Simulation summary

| formula | space group | functional | ρ [g/cc] | formation energy ΔEcp relative to the most competing phases [meV/atom] | experiment |
|---|---|---|---|---|---|
| trichloroborane | P6_3/m | r2SCAN+D4 | 1.88 | -359 | BCl3 (hexagonal, P63): density = 1.8 g/cm³ (calculated from crystal structure) |